DFT results

With PBEsol, we obtain for monoclinic Ag$_2$TlInI$_4$ in P2/m (remark: doubtful) a hole mass (harmonic mean over directions) of 0.478 m_e. Calculations on CdSiP2 in I-42d (+1.5% uniaxial strain along [100]) with BLYP (remark: without LO-TO splitting) yield a top optical phonon of 430 cm⁻¹. Calculations on monoclinic FePtNi$_{10}$ in C2/m ([010] axis strained uniaxially by -2.4%) with HISS yield a computed band gap of 0.00 eV. Calculations on monoclinic Mo$_2$W$_2$Se$_7$S in Cm ([001] axis strained uniaxially by -1.5%) with rVV10 (remark: without LO-TO splitting) yield a top optical phonon of 386 cm⁻¹. With r2SCAN, we obtain for rhombohedral GdGa$_3$O$_6$ in R3 an energy of formation of -2.42 eV per atom. With LDA, we obtain for monoclinic AlBiSe in P2$_1$/m ([010] axis strained uniaxially by +1.2%) a volume of 28.5 Å³ per atom. Calculations on monoclinic BaCdSn$_2$Se$_4$ in C2/m with PBEsol yield an energy of formation of -0.82 eV per atom. Calculations on trigonal SrGaAs in P3m1 with PET-OMAD-S (machine-learned potential) yield a shear modulus (Hill average) of 22.02 GPa, a Young's modulus (Hill average) of 56.43 GPa, an elastic constant C11 of 79.64 GPa, an elastic constant C12 of 27.60 GPa, an elastic constant C13 of 32.34 GPa and an elastic constant C33 of 50.58 GPa. Calculations on rhombohedral Ga$_5$NP$_4$ in R3m with HISS yield a volume of 18.1 Å³ per atom. Calculations on trigonal GaAl$_2$N$_2$P in P3m1 ([11-20] axis strained uniaxially by -1.5%) with r2SCAN (remark: doubtful) yield a Drude plasma energy (mean over directions) of 1.632 eV. With r2SCAN, we obtain for monoclinic Y$_2$O$_2$S (yttrium oxysulfide) in C2/c (using the Bi$_2$O$_2$S cell parameters) (remark: without LO-TO splitting) a top optical phonon of 494 cm⁻¹. Calculations on trigonal SnBi$_4$Se$_7$ in P-3m1 with HISS+SOC yield a computed band gap of 0.16 eV. Calculations on tetragonal In$_2$GeTe in I-42d (under biaxial strain of +0.8% in the (001) plane) with r2SCAN yield an energy relative to the unstrained cell of 0.779 meV/atom and a mean in-plane stress, positive in tension of 0.470 GPa. Calculations on triclinic Zr$_5$Sn$_3$O$_{16}$ in P1 with r2SCAN yield a highest zone-centre vibration of the computed cell of 767.4 cm⁻¹ and an energy of mixing from ZrO2 and SnO2 in the Pbca structure of 13.24 meV/atom. Calculations on monoclinic indium tantalate (+4.5% shear, axes [100] and [010]) with HSE06+BSE yield a binding energy of the lowest direct exciton of 0.514 eV and a refractive index at 589 nm with excitons of 2.231. Calculations on InGaBi2 in P-4m2 with r2SCAN yield a computed band gap of 0.00 eV.